First-principles data

According to DFT (PBEsol), a chlorine atom occupying an oxygen lattice site in antiperovskite Ca3SnO (Pm-3m) (1 of 7 replaced) has a theoretical E_gap (HOMO-LUMO) of 0.000 eV.
At the HSEsol level, a palladium atom occupying a copper lattice site in CuGaTi2O6 (R3) (1 of 4 replaced) shows a theoretical E_gap (HOMO-LUMO) of 1.464 eV, a total magnetic moment per cell of 1 Bohr magnetons and a highest spin moment of any atom of 0.824 Bohr magnetons.
According to optB88-vdW, Ga4NAs2Sb (I-4) has a theoretical E_gap (HOMO-LUMO) of 0.000 eV.
At the r²SCAN+D3(BJ)-ATM level, Lu2Ga2B4O11N (P1) shows a theoretical E_gap (HOMO-LUMO) of 1.914 eV.
According to rVV10, Cd6SnO8 (Fm-3m) has a theoretical E_gap (HOMO-LUMO) of 0.000 eV.
At the HSE06 hybrid DFT level, Sn substituting for Ge in ZrPdGe (Pnma) (1 in 8) shows a theoretical E_gap (HOMO-LUMO) of 0.000 eV.
According to DFT-LDA, a cobalt atom occupying a platinum lattice site in 1T-PtS2 (Co doping level: 5.56%) (remark: doubtful: the cell isn't fully relaxed) has a theoretical E_gap (HOMO-LUMO) of 0.000 eV.
At the r²SCAN+SOC level, S substituting for N (site 2 of 2) in In2NP (Pmm2) (1 in 6) shows a theoretical E_gap (HOMO-LUMO) of 0.000 eV.
At the B1WC level, a neutral arsenic vacancy (site 1 of 4) in Ga3PAs2 (P3m1) (periodic cell with 36 atoms) (remark: doubtful: the step to a band edge, which was taken from another method's bands, may not hold here) shows a theoretical E_gap (HOMO-LUMO) of 0.000 eV.
At the HSE06 hybrid DFT level, a chlorine atom occupying a sulfur lattice site (site 1 of 3) in wurtzstannite Cu2ZnGeS4 (1 of 16 replaced) shows a theoretical E_gap (HOMO-LUMO) of 0.936 eV, a total magnetic moment per cell of 1 Bohr magnetons and a highest spin moment of any atom of 0.218 Bohr magnetons.
According to r2SCAN meta-GGA, In4NAs3 (P21) has a theoretical E_gap (HOMO-LUMO) of 0.000 eV.
At the optB88-vdW level, a chlorine atom occupying a carbon lattice site (2-fold site) in Mg2C3 (P21/c) (1 of 18 replaced) shows a theoretical E_gap (HOMO-LUMO) of 0.261 eV.
At the DFT (PBEsol) level, a neutral germanium vacancy (site 3 of 7) in SiGe (P1) (periodic cell with 28 atoms) shows a theoretical E_gap (HOMO-LUMO) of 0.000 eV.
At the DFT (PBEsol) level, a tellurium atom occupying a phosphorus lattice site (site 4 of 4) in B3P2Sb (P3m1) (1 of 16 replaced) shows a theoretical E_gap (HOMO-LUMO) of 0.000 eV.
At the B3LYP level, a neutral bromine vacancy (site 1 of 2) in WCl2Br2 (Immm) (periodic cell with 30 atoms) shows a theoretical E_gap (HOMO-LUMO) of 0.000 eV.
At the HISS level, a zinc atom occupying a carbon lattice site in 2H beta-CuCNS (1 of 8 replaced) shows a theoretical E_gap (HOMO-LUMO) of 1.948 eV, a total magnetic moment per cell of 2 Bohr magnetons and a highest spin moment of any atom of 1.269 Bohr magnetons.